PBEsol on r2SCAN geometries run on ZrB2 (P6/mmm), Si migration by the interstitial mechanism (remark: not checked against measurements; may not be converged with the cell's size; a lower path may be missing) finished: solution energy at the highest saddle point, relative to bulk Si = 11.58 eV
RPBE on r2SCAN geometries run on hexagonal hafnium metal (No. 194), Rhᵢ migration (remark: not checked against measurements) finished: solution energy at the highest saddle point, relative to bulk Rh = 1.28 eV